Computed values

OH-terminated amorphous Al2O3 (7.2 OH nm⁻²), reaction AlMe3 → AlMe2* + Me* (AlMe3 = trimethylaluminium) at a full inhibitor layer of aniline (bound by aniline + OH* → C6H6N* + H2O; 4.5 per nm²), less one molecule per cell,, lateral cell area: 1.11 nm²
functional: r2SCAN+rVV10
remark: one patch of a glass that a learned potential made; the slab has a lower form
shorter reacting Al-O distance at the transition state: 1.85 angstrom
longer reacting Al-O distance at the transition state: 2.43 angstrom
shorter reacting C-Al distance at the transition state: 1.99 angstrom
longer reacting C-Al distance at the transition state: 2.60 angstrom